r2SCAN gives Si1 V6 W1 [#200] a G-modulus of 83.9 GPa, a tensile modulus of 222 GPa, a Poisson ratio (ν) of 0.32, a crystal density of 7.98 g/cm^3, a bulk modulus B of 210 GPa and an A^U of 0.00. r2SCAN gives C1 Pd1 V2 [#194] a G-modulus of 99.1 GPa, a tensile modulus of 259 GPa, a Poisson ratio (ν) of 0.31, a crystal density of 7.80 g/cm^3, a bulk modulus B of 223 GPa and an A^U of 0.31. r2SCAN predicts that Co3 Mn4 Pt1 [#47] has a G-modulus of 98.3 GPa, a tensile modulus of 252 GPa, a Poisson ratio (ν) of 0.28, a crystal density of 9.86 g/cm^3, a bulk modulus B of 194 GPa and an A^U of 0.43. r2SCAN predicts that C1 Ga1 Nb2 [#160] has a G-modulus of 115 GPa, a tensile modulus of 287 GPa, a Poisson ratio (ν) of 0.25, a crystal density of 7.71 g/cm^3, a bulk modulus B of 189 GPa and an A^U of 0.20. Experimentally, C1 Ga1 Nb2 (P63/mmc) has a density of 7.73 g/cm³ (theoretical density from lattice parameters). r2SCAN gives Al1 Cr3 S8 Zn2 [#166] a G-modulus of 48.6 GPa, a tensile modulus of 125 GPa, a Poisson ratio (ν) of 0.28, a crystal density of 3.78 g/cm^3, a bulk modulus B of 95.4 GPa and an A^U of 0.33. r2SCAN gives As1 P3 Sc8 Te4 [#166] a G-modulus of 55.6 GPa, a tensile modulus of 136 GPa, a Poisson ratio (ν) of 0.22, a crystal density of 4.86 g/cm^3, a bulk modulus B of 82.1 GPa and an A^U of 0.36. r2SCAN gives O3 Ti1 Zn1 [#167] a G-modulus of 103 GPa, a tensile modulus of 266 GPa, a Poisson ratio (ν) of 0.30, a crystal density of 5.23 g/cm^3, a bulk modulus B of 215 GPa and an A^U of 0.24. When O3 Ti1 Zn1 (R-3) is measured, the density is 5.12 g/cm³ (298 K). r2SCAN predicts that B1 Ca2 Ir2 [#71] has a G-modulus of 27.9 GPa, a tensile modulus of 75.5 GPa, a Poisson ratio (ν) of 0.35, a crystal density of 8.83 g/cm^3, a bulk modulus B of 85.6 GPa and an A^U of 9.3. r2SCAN gives Li2 Mo1 O4 [#148] a G-modulus of 18.2 GPa, a tensile modulus of 48.4 GPa, a Poisson ratio (ν) of 0.33, a crystal density of 3.07 g/cm^3, a bulk modulus B of 47.0 GPa and an A^U of 0.42. Experimentally, Li2 Mo1 O4 (R-3) has a density of 3.03 g/cm³ (single crystal). r²SCAN+rVV10 gives Sr3Ca2Bi3 [P63/mcm] a G-modulus of 23.9 GPa, a tensile modulus of 57.9 GPa, a Poisson ratio (ν) of 0.21, a crystal density of 5.71 g/cm^3, a bulk modulus B of 32.6 GPa and an A^U of 0.29. r²SCAN+rVV10 predicts that C<sub>22</sub>H<sub>24</sub>CoN<sub>4</sub>O<sub>8</sub> [#2] has a G-modulus of 8.0 GPa, a tensile modulus of 21.4 GPa, a Poisson ratio (ν) of 0.33, a crystal density of 1.62 g/cm^3, a bulk modulus B of 16.6 GPa and an A^U of 7.4. r2SCAN predicts that Ag2 Al2 Y1 [#129] has a G-modulus of 31.0 GPa, a tensile modulus of 83.4 GPa, a Poisson ratio (ν) of 0.35, a crystal density of 6.02 g/cm^3, a bulk modulus B of 91.2 GPa and an A^U of 0.97. r²SCAN+U+rVV10 gives Cs1 I3 V1 [#194] a G-modulus of 6.5 GPa, a tensile modulus of 17.2 GPa, a Poisson ratio (ν) of 0.33, a crystal density of 4.87 g/cm^3, a bulk modulus B of 16.4 GPa and an A^U of 3.7. r2SCAN gives cubic Zr<sub>2</sub>C a G-modulus of 72.3 GPa, a tensile modulus of 184 GPa, a Poisson ratio (ν) of 0.27, a crystal density of 6.16 g/cm^3, a bulk modulus B of 133 GPa and an A^U of 1.1. r²SCAN+U predicts that Cr2 Fe3 O12 Si3 [#9] has a G-modulus of 77.5 GPa, a tensile modulus of 202 GPa, a Poisson ratio (ν) of 0.30, a crystal density of 4.55 g/cm^3, a bulk modulus B of 169 GPa and an A^U of 0.11. r2SCAN predicts that N1 Ta1 Ti3 [#12] has a G-modulus of 66.9 GPa, a tensile modulus of 178 GPa, a Poisson ratio (ν) of 0.33, a crystal density of 7.66 g/cm^3, a bulk modulus B of 171 GPa and an A^U of 2.1. r2SCAN gives Ag1 Ca1 Cu2 In3 Y2 [#38] a G-modulus of 36.6 GPa, a tensile modulus of 93.7 GPa, a Poisson ratio (ν) of 0.28, a crystal density of 6.68 g/cm^3, a bulk modulus B of 70.9 GPa and an A^U of 1.3. r²SCAN+rVV10 gives Pr(HPO<sub>3</sub>)(H<sub>2</sub>PO<sub>2</sub>)·2H<sub>2</sub>O [#19] a G-modulus of 14.0 GPa, a tensile modulus of 34.6 GPa, a Poisson ratio (ν) of 0.24, a crystal density of 2.83 g/cm^3, a bulk modulus B of 19.8 GPa and an A^U of 3.2. r2SCAN predicts that Y5Ni2Ga [I4/mcm] has a G-modulus of 17.9 GPa, a tensile modulus of 49.0 GPa, a Poisson ratio (ν) of 0.37, a crystal density of 5.54 g/cm^3, a bulk modulus B of 62.1 GPa and an A^U of 0.75. r2SCAN predicts that Au4 Pd1 Zr1 [#12] has a G-modulus of 45.0 GPa, a tensile modulus of 124 GPa, a Poisson ratio (ν) of 0.37, a crystal density of 15.6 g/cm^3, a bulk modulus B of 164 GPa and an A^U of 0.97. r2SCAN gives Ni2 Sb1 Te3 [#12] a G-modulus of 18.7 GPa, a tensile modulus of 49.1 GPa, a Poisson ratio (ν) of 0.31, a crystal density of 7.51 g/cm^3, a bulk modulus B of 37.9 GPa and an A^U of 2.3. r²SCAN+U+rVV10 gives Br8 Mg3 Mn1 [#166] a G-modulus of 12.1 GPa, a tensile modulus of 30.5 GPa, a Poisson ratio (ν) of 0.26, a crystal density of 3.98 g/cm^3, a bulk modulus B of 18.9 GPa and an A^U of 3.0. r2SCAN predicts that Au1 Ga3 La2 Zn4 [#115] has a G-modulus of 42.2 GPa, a tensile modulus of 108 GPa, a Poisson ratio (ν) of 0.28, a crystal density of 7.94 g/cm^3, a bulk modulus B of 83.4 GPa and an A^U of 0.35. r2SCAN predicts that Al1 Au3 Ca2 Ga4 [#115] has a G-modulus of 25.9 GPa, a tensile modulus of 70.4 GPa, a Poisson ratio (ν) of 0.36, a crystal density of 8.16 g/cm^3, a bulk modulus B of 80.5 GPa and an A^U of 0.19.